With r2SCAN meta-GGA, we obtain for Tiᵢ diffusion in zirconium mononitride (Fm3̄m) a Bader charge on Ti at the saddle point of 1.04 e, a Ti magnetic moment at the saddle point of 0.0 Bohr magnetons, a relaxation volume ΔV_rel at the transition state of 21.1 Å³, a shortest Ti–N separation in the transition-state geometry of 1.93 angstrom and a shortest Ti–Zr separation in the transition-state geometry of 2.10 angstrom.
Calculations on a Ti atom (bonded to 6 N at 1.90 to 2.33 Å; bonded to the added N; in the electrode's outer plane) at N on O's site (2.1 Å into the monoclinic HfO2(010) from the electrode's outer plane) in a stack of monoclinic HfO2(010) between TiN(001) electrodes with r2SCAN meta-GGA (remark: one small model of the interface; the stack has a lower, rebuilt form; includes a wider rearrangement of the stack; atoms move off their sites) yield a Ti Bader charge (ground state) of 1.97 e.